DFT results

According to PBE, tetragonal scheelite INaO₄ (12 GPa) has a static k value of 13. Experiment gives INaO4 (scheelite structure, I41/a) at ambient pressure a static permittivity of 6.3 (polycrystal, 298 K).